DFT results

- Sr2TeI2 in P-3m1, +2% biaxial strain in the (0001) plane: r²SCAN+D3(BJ) energy relative to the unstrained cell 3.753 meV/atom, mean in-plane stress, positive in tension 0.698 GPa
- hexagonal close-packed Al: HISS density of states within about 0.4 eV of the Fermi level 0.338 states/eV per atom
- Bi2PbSnO6 in R-3: DFT (PBEsol) (remark: doubtful) hole mass (harmonic mean over directions) 1.144 m_e
- Ti3GaC in Cmcm, -0.8% [001] uniaxial strain: DFT (PBEsol) lowest optical phonon at the zone centre (negative if imaginary) 138.0 cm⁻¹